Simulation summary

With LDA, we obtain for a 2D sheet of CdI2-type cobalt(IV) oxide (3L) a vacuum work function of 7.94 eV.